{"compound": "polar orthorhombic hafnium oxide", "space_group": "Pca21", "system": "Al atom occupying a Hf lattice site, M_tot = 1 μ_B at q = 0, M_tot = 0 μ_B at q = -1", "method": "DFT-HSE06", "remark": "the same atoms are lower as another defect; such energies were too low in their lab check", "Eem for electron capture at q = 0 (vertical, if radiative) [eV]": 3.56, "Franck-Condon photoionization energy for hole release from charge 0 [eV]": 2.53}
{"compound": "rutile (titanium dioxide)", "system": "W atom occupying a Ti lattice site, M_tot = 1 μ_B at q = +1, M_tot = 2 μ_B at q = 0", "method": "HISS", "remark": "depends on the cell's size; the host also self-traps holes; such values missed their lab check", "vertical photoluminescence energy for hole capture at charge 0 [eV]": 2.26}
{"compound": "wurtzite gallium nitride", "system": "Mg atom occupying a Ga lattice site paired with a Li atom occupying a Ga lattice site, M_tot = 2 μ_B at q = +1, M_tot = 1 μ_B at q = 0", "method": "DD-r2SCAN", "remark": "the same atoms are lower as another defect; such values missed their lab check", "Eem for electron capture at q = +1 (vertical, if radiative) [eV]": 1.82, "Franck-Condon photoionization energy for hole release from charge +1 [eV]": 1.87}
{"compound": "monoclinic zirconia", "system": "Cd atom occupying a Zr lattice site, M_tot = 1 μ_B at q = +1, M_tot = 0 μ_B at q = 0", "method": "DFT-HSE06", "remark": "the same atoms are lower as another defect; such energies were too low in their lab check", "Eem for electron capture at q = +1 (vertical, if radiative) [eV]": 3.33}
{"compound": "diamond cubic silicon", "space_group": "Fd-3m", "system": "Tc substitutional, M_tot = 1 μ_B at q = 0, M_tot = 0 μ_B at q = -1", "method": "HISS", "remark": "such values missed their lab check", "Eem for electron capture at q = 0 (vertical, if radiative) [eV]": 0.56, "E_opt (vertical), electron photoionization to the conduction band from charge -1 [eV]": 0.71, "vertical photoluminescence energy for hole capture at charge -1 [eV]": 0.71, "Franck-Condon photoionization energy for hole release from charge 0 [eV]": 0.86}
{"compound": "HfZrO4", "space_group": "Pc", "system": "S on O's site, on the O site with 2 Hf + 1 Zr neighbours at a mean 2.11 Å, net spin 1 μB at charge +3 and 0 μB at charge +2, in a metastable form at charge +2", "method": "DD-r2SCAN", "remark": "one charge is never the lowest (negative U); such values missed their lab check", "Eem for electron capture at q = +3 (vertical, if radiative) [eV]": 3.41}